First-principles data

Formula; System; Method; Remark; Relative energy ΔE of the reactant complex (free gas + empty glass = 0) [eV]
H-containing amorphous SiBCN (8 at.% H, simulated as Si₂₈B₂₄N₅₄C₈H₁₀); reaction Si-N + CH3OH → Si-OCH3 + H-N of one molecule with one Si-N bond, one 1.84 Å bond screened for low saddle-point and product energies, nearest neighbours 4 N for the attacked Si and 3 Si for the leaving N, whose remaining bonds lie 108° and 129° from this one; r2SCAN on r2SCAN+rVV10 geometries; "not checked against measurements; the glass is a bond-switching model; this glass's gap and easiest reactions may be those of defects"; -0.65
amorphous hydrogenated silicon with 10 at.% hydrogen content (simulated as H₁₂Si₁₀₈); reaction Si-H + H2S → Si-SH + H2 of one molecule with one Si-H bond, a single Si–H bond, 1.5 Å, chosen for a low product, whose attacked Si has 1 H and 3 Si nearest neighbours and whose leaving H has 1 Si; r2SCAN on r2SCAN+rVV10 geometries; "not checked against measurements; a learned potential made the glass; other bonds change too; some cells of the glass have a lower form"; 0.02
amorphous InGaZnO4; reaction Zn-O + H2 → Zn-H + H-O of one molecule with one Zn-O bond, at one 2.05 Å bond picked for a low transition state, with the attacked Zn bonded to 4 O, and the leaving O to 2 Ga and 2 Zn at angles of 99°, 113° and 126° to the bond; rev-vdW-DF2 on r2SCAN+rVV10 geometries; "not checked against measurements; a learned potential made the glass; the search is unsure in glasses with a metal"; -0.02
P-doped amorphous SiO2 (PSG) with eight Si atoms for every P atom (simulation cell Si₃₂P₄O₇₄); reaction P-O + CH3OH → P-OCH3 + H-O of one molecule with one P-O bond, P–O scission at a site chosen as representative, 1.56 Å bond, target P bound to 4 O, leaving-group O shared by 1 P and 1 Si with a bridging angle of 124°; rev-vdW-DF2 on r2SCAN+rVV10 geometries; "not checked against measurements; the glass is a bond-switching model"; 0.15
GeSe in the amorphous state; reaction Ge-Ge + H2S → Ge-SH + H-Ge of one molecule with one Ge-Ge bond, cleaving one typical 2.72 Å bond, attacked Ge center with 2 Se and 1 Ge ligands, leaving Ge with 2 Se and 2 Ge, angles to the bond at the leaving atom 114°, 115° and 127°; r2SCAN+rVV10; "not checked against measurements; a learned potential made the glass; other bonds change too; includes a lasting rearrangement of the glass"; 0.92
Na₂Si₂O₅ in the amorphous state; reaction Na-O + NH3 → Na-NH2 + H-O of one molecule with one Na-O bond, one 2.2 Å site chosen for low transition-state and product energies, attacked Na having 3 O nearest neighbours, leaving O having 1 Si and 2 Na, at angles of 87° and 145° to the bond; rev-vdW-DF2 on r2SCAN+rVV10 geometries; "not checked against measurements; a learned potential made the glass; other bonds change too; the search is unsure in glasses with a metal; includes a lasting rearrangement of the glass"; -0.50
GeS₂ in the amorphous state; reaction Ge-S + H2 → Ge-H + H-S of one molecule with one Ge-S bond, at a typical Ge–S–Ge linkage of 83°, breaking bond 2.26 Å, target Ge bonded to 4 S, leaving S to 2 Ge; PBE0-D3(BJ) on r2SCAN+rVV10 geometries; "not checked against measurements; a learned potential made the glass"; -0.08
borophosphosilicate glass (BPSG) with 3 B and 2 P atoms per 14 Si atoms (Si₂₈B₆P₄O₇₅ cell); reaction Si-O + CH3OH → Si-OCH3 + H-O of one molecule with one Si-O bond, at one Si–O–P site with a 137° angle, chosen for a low-energy product, scissile bond 1.64 Å, 4 O on the attacked Si, 1 P and 1 Si on the leaving O; rev-vdW-DF2 on r2SCAN+rVV10 geometries; "not checked against measurements; the glass is a bond-switching model"; -0.55
hydrogenated amorphous SiCN with 21 atomic percent hydrogen (simulated as Si₄₆N₃₂C₂₆H₂₈); reaction Si-H + H2 → Si-H + H2 of one molecule with one Si-H bond, attack at Si with 1 H, 2 N and 1 C nearest neighbors, breaking a typical 1.49 Å bond to H, itself attached to 1 Si; r2SCAN+rVV10; "not checked against measurements; the glass is a bond-switching model; this glass's gap and easiest reactions may be those of defects"; -0.15
La₂O₃ in the amorphous state; reaction La-O + NH3 → La-NH2 + H-O of one molecule with one La-O bond, single 2.55 Å bond chosen for low ETS, 6 O around the attacked La and 4 La around the leaving O, whose other bonds make 89°, 94° and 122° with this one; PBE0-D3(BJ) on r2SCAN+rVV10 geometries; "not checked against measurements; a learned potential made the glass; other bonds change too; the search is unsure in glasses with a metal"; -0.22
organosilicate glass (SiCOH) with one methyl group to three Si (modelled as Si30C10O55H30); reaction Si-O + HBr → Si-Br + H-O of one molecule with one Si-O bond, at one 1.63 Å bond picked for a low product, with the attacked Si bonded to 3 O and 1 C, and the leaving O to 2 Si at an angle of 151° to the bond; PBE0-D3(BJ) on r2SCAN+rVV10 geometries; "not checked against measurements; the glass is a bond-switching model"; 0.07
La₂Si₂O₇ in the amorphous state; reaction La-O + H2 → La-H + H-O of one molecule with one La-O bond, at one representative 2.53 Å La–O bond, attacked La coordinated by 8 O, leaving O by 4 La at 93°, 103° and 111° to that bond; r2SCAN+rVV10; "not checked against measurements; a learned potential made the glass; other bonds change too; the search is unsure in glasses with a metal; counted from a lower form of the glass"; 0.50
amorphous SiO2 with one OH group to six Si (modelled as Si36O75H6); reaction Si-OH + HBr → Si-Br + H2O of one molecule with one Si-OH bond, at one 1.62 Å bond picked for a low product, with the attacked Si bonded to 4 O, and the leaving O to 1 H and 1 Si at an angle of 118° to the bond; PBE0-D3(BJ) on r2SCAN+rVV10 geometries; "not checked against measurements; the glass is a bond-switching model"; -0.59
HfSiO₄ in the amorphous state; reaction Hf-O + CH3OH → Hf-OCH3 + H-O of one molecule with one Hf-O bond, reaction at one typical 2.19 Å bond, where the attacked Hf has 7 O ligands and the departing O binds 1 Si and 2 Hf at 87° and 136° to that bond; PBE0-D3(BJ) on r2SCAN+rVV10 geometries; "not checked against measurements; a learned potential made the glass; other bonds change too; the search is unsure in glasses with a metal"; -1.02
amorphous Si₄₀C₄₄H₆₀ (SiC:H, [H] = 42 at.%); reaction Si-C + HCl → Si-Cl + H-C of one molecule with one Si-C bond, at a representative 1.92 Å Si–C bond, with the attacked Si coordinated by 4 C, and the leaving C by 2 H and 2 Si at 103°, 109° and 120° to that bond; rev-vdW-DF2 on r2SCAN+rVV10 geometries; "not checked against measurements; the glass is a bond-switching model"; 2.35
amorphous SiO₂ structure of typical density obtained via bond-switching moves; reaction Si-O + H2 → Si-H + H-O of one molecule with one Si-O bond, for one 1.64 Å Si–O bond selected for low product energy, attacked Si coordinated by 4 O, leaving O by 2 Si, Si–O–Si angle 143°; rev-vdW-DF2 on r2SCAN+rVV10 geometries; "not checked against measurements; the glass is a bond-switching model"; -0.13